| Crystal | Symmetry | Method | Result |
|---|---|---|---|
| trigonal Ni3PtSe6Tl2 | P-3m1, No. 164 | r2SCAN | Tl 6s orbital occupancy per atom 1.9; barycentre of the filled part of the Tl 6s band referenced to the valence band edge Ev -5.33 eV; Tl 6p orbital occupancy per atom 1.1; Ni 3d orbital occupancy per atom 8.7; barycentre of the filled part of the Ni 3d band referenced to the valence band edge Ev -1.78 eV; Pt 5d orbital occupancy per atom 8.5 |
| Y2S3 | R-3c | r²SCAN+rVV10 | dE_g/dP -12.4 meV/GPa; calculated band gap volume deformation potential 0.96 eV; calculated slope of the minimum direct gap vs. ln(V/V0) 0.04 eV; bulk modulus (K) 77.5 GPa |